TaCo3Zn2 (space group P4/mmm, tetragonal) / HSE06 (remark: doubtful: the cell isn't fully relaxed) / min. optical phonon freq. at Γ (imag. as negative): -186.7 1/cm
K2ScH5 (space group P4/mmm) / SevenNet-0 (machine-learned potential) / min. optical phonon freq. at Γ (imag. as negative): -145.5 1/cm